V2CGe(11-20) slab [R3m], 5.9 Å film
functional: r2SCAN
remark: doubtful: the cells may be in different spin or electronic states, so their differences needn't come from the stated change
surface energy: 2.54 J/m2

CoNiAl6 [R3m], neutral Al-on-Ni antisite, 32-atom cell, from the pure elements
functional: SevenNet-l3i5 (machine-learned potential)
formation energy: -0.61 eV

TaTe4 (tantalum tetratelluride) [C2/c], Mn on the Ta site, 1 in 6
functional: HSE06
remark: doubtful: the moment doesn't fit the electron count, so bands are partly filled on this k-mesh
calculated gap between filled and empty levels: 0.000 eV
net spin moment of the cell: 5 μB
largest spin moment on one atom: 4.239 μB

Ba5Sr4Mg [P4/mmm], (101) surface, 8.6 Å film
functional: PBEsol
surface energy: 0.44 J/m2

Li2S (lithium sulphide) [P63/mmc], (11-20) surface, 3.9 Å film
functional: PBEsol
calculated smallest direct gap: 2.926 eV

CuAu3 [Pmmn]
functional: r2SCAN
lattice constant a: 4.682 Å
lattice constant b: 5.603 Å
lattice constant c: 4.929 Å

AlY4S3 [Cmmm], neutral Y interstitial, 32-atom cell
functional: r2SCAN
largest shift of a host atom: 0.709 Å

PtPdS4 [Fdd2]
functional: HSE06
remark: doubtful: it includes the strain energy of another functional's geometry
formation energy: -0.15 eV/atom

Y5IrZn4 [P4/mmm], (110) surface, 9.9 Å film
functional: HSE06
work function: 3.47 eV

MoTiW2Te8 [Pmm2], neutral Te vacancy (next to 2 Mo and 1 W), 24-atom cell
functional: HSE06
density of states within about 0.4 eV of the Fermi level: 0.295 states/eV per atom

Ba4Cu4Co2O4SeS3 [Amm2]
functional: PET-OMat-S (machine-learned potential)
remark: doubtful: it relaxed to a cell whose proportions differ from the given one's by over 8%
volume: 18.0 Å³/atom

Nb7S12 [C2/m], 2D form, 2 layers
functional: rev-vdW-DF2
cleavage energy: 0.43 J/m2

GaMg3(11-20) slab [P-6m2], 9.5 Å film
functional: r2SCAN
mean distance to the nearest neighbour: 2.885 Å
distance between the film's outermost nuclei: 8.049 Å
shortest distance between two atoms: 2.797 Å

Ta4Se3S3 [Pm]
functional: BEEF-vdW
calculated band gap: 0.00 eV

AgCsO [I4/mmm], Ni on the Ag site, 1 in 12
functional: HSE06
lattice constant a: 10.32 Å
lattice constant c: 6.215 Å
mean distance from the doped site to its 2 nearest neighbours: 1.787 Å
change in volume per atom: -0.869 %

ZrPd3Hg4 [I4/mmm]
functional: r2SCAN
density of states within about 0.4 eV of the Fermi level: 0.772 states/eV per atom
shear modulus (Hill average): 21.89 GPa
Young's modulus (Hill average): 61.73 GPa
Poisson's ratio (Hill average): 0.410
longitudinal speed of sound in a polycrystal: 3.280 km/s
transverse speed of sound in a polycrystal: 1.283 km/s